Q: What does PET-OMAD-S (machine-learned potential) give for ordered SbSn0.25Ge1.75 (space group No. 3) (remark: doubtful: the cell and its end members may not have kept one structure)?
A: The E_mix (ref. SbSn2 and SbGe2, both P2) is 4.854 meV atom⁻¹.